AlIn$_{3}$O$_{6}$ (R3, No. 146), shear strain of +3% between the [11-20] and [0001] directions by DFT (PBE) -> E$_{strain}$ 2.216 meV per atom, shear component of the stress tensor 1.975 GPa
cubic perovskite ZrBaO$_{3}$, (111) biaxial strain, ε = +1% by PET-MAD-S 1.6 (machine-learned potential) -> E$_{strain}$ 2.708 meV per atom, avg. in-plane stress (+ = tension) 2.890 GPa